With harmonic transition-state theory on optB88-vdW//rev-vdW-DF2, we obtain for dissociation of adsorbed AlHCl into AlCl* and H* on Al-terminated ZrAl₃(110) (D0₂₃ structure) (remark: the same calculation in rev-vdW-DF2 missed its lab check on barriers) a 200 °C forward rate constant, log10(k/s⁻¹) of 10.8, a 300 °C forward rate constant, log10(k/s⁻¹) of 11.3, a 400 °C forward rate constant, log10(k/s⁻¹) of 11.6 and a log10(k_rev/s⁻¹) at 300 °C, per site at unit coverages of 12.1. With harmonic transition-state theory on rev-vdW-DF2, we obtain for AlH₃I* → AlH₂I* + H*, Al/Cu-terminated η2-CuAl(001), axes b < c < a (remark: this method missed its lab check on barriers) a 200 °C forward rate constant, log10(k/s⁻¹) of 7.0, a 300 °C forward rate constant, log10(k/s⁻¹) of 8.2, a 400 °C forward rate constant, log10(k/s⁻¹) of 8.9 and a log10(k_rev/s⁻¹) at 300 °C, per site at unit coverages of 9.6. With harmonic transition-state theory on optB88-vdW//rev-vdW-DF2, we obtain for the reaction SiFI* → SiI* + F* on Co/Si-terminated CoSi2(110) (remark: the same calculation in rev-vdW-DF2 missed its lab check on barriers) a 200 °C forward rate constant, log10(k/s⁻¹) of 3.9, a 300 °C forward rate constant, log10(k/s⁻¹) of 5.4, a 400 °C forward rate constant, log10(k/s⁻¹) of 6.5 and a log10(k_rev/s⁻¹) at 300 °C, per site at unit coverages of 5.2. With harmonic transition-state theory on RPBE//rev-vdW-DF2, we obtain for the reaction CH₃OH* → CH₃O* + H* on Ir(211) precovered with 1.6 hfac per nm² (1.82 nm² cell, hfac: hexafluoroacetylacetonate) a 200 °C forward rate constant, log10(k/s⁻¹) of 6.3, a 300 °C forward rate constant, log10(k/s⁻¹) of 7.5, a 400 °C forward rate constant, log10(k/s⁻¹) of 8.3 and a log10(k_rev/s⁻¹) at 300 °C, per site at unit coverages of 2.9. With harmonic transition-state theory on optB88-vdW//rev-vdW-DF2, we obtain for the reaction SiH4* + I* → SiH3* + HI* on Si-terminated Mo3Si(110) precovered with 5.9 I per nm² (1.35 nm² cell) (remark: the same calculation in rev-vdW-DF2 missed its lab check on clean surfaces' barriers) a common logarithm of the rate constant of the forward reaction in s⁻¹ per site, at 200 °C and unit coverages of -1.7, a common logarithm of the rate constant of the forward reaction in s⁻¹ per site, at 300 °C and unit coverages of 0.3 and a common logarithm of the rate constant of the forward reaction in s⁻¹ per site, at 400 °C and unit coverages of 1.8. Calculations on the reaction CCCHO* + O* → CCCO* + OH* on Rh(100) with harmonic transition-state theory on rev-vdW-DF2 (remark: this method missed its lab check on barriers) yield a common logarithm of the rate constant of the forward reaction in s⁻¹ per site, at 200 °C and unit coverages of 0.4, a common logarithm of the rate constant of the forward reaction in s⁻¹ per site, at 300 °C and unit coverages of 2.8, a common logarithm of the rate constant of the forward reaction in s⁻¹ per site, at 400 °C and unit coverages of 4.4 and a log10(k_rev/s⁻¹) at 300 °C, per site at unit coverages of 2.7. Calculations on the reaction Ru(acac)2(CO)2* → Ru(acac)(CO)2* + acac* on Ru(0001) precovered with 4.4 C2H5 per nm² (1.59 nm² cell, acac: acetylacetonate) with harmonic transition-state theory on optB88-vdW//rev-vdW-DF2 (remark: the same calculation in rev-vdW-DF2 missed its lab check on clean surfaces' barriers; the layer rearranges into a higher form than its reference, and a lower one may exist; the search may have missed a lower arrangement of the layer; a lower path may have been missed; may be too fast, as any rise to the separated fragments isn't counted) yield a 200 °C forward rate constant, log10(k/s⁻¹) of -0.5, a 300 °C forward rate constant, log10(k/s⁻¹) of 2.1 and a 400 °C forward rate constant, log10(k/s⁻¹) of 3.9. With harmonic transition-state theory on rev-vdW-DF2, we obtain for F loss from MoF₆* to give MoF₅* and F* on the Si-terminated (112) facet of tetragonal-phase MoSi₂ already carrying 7.3 H adatoms per nm² (slab cell with a surface area of 1.24 nm²) (remark: this method missed its lab check on clean surfaces' barriers; the layer rearranges into a higher form than its reference, and a lower one may exist; a ligand has nearly left the adsorbed molecule; the surface itself rearranges; the saddle is mainly another motion than the bond's breaking; may be too fast, as any rise to the separated fragments isn't counted) a 200 °C forward rate constant, log10(k/s⁻¹) of 9.0, a 300 °C forward rate constant, log10(k/s⁻¹) of 9.6 and a 400 °C forward rate constant, log10(k/s⁻¹) of 10.1.